First-principles data

According to TASK, Na2LiAs9 (space group C2/m, No. 12) has a calculated electronic band gap of 0.00 eV.

According to LAK, Mg2AlGeP (space group P21/m, No. 11) has a density of states within about 0.2 eV of the Fermi energy of 0.099 states/eV per atom.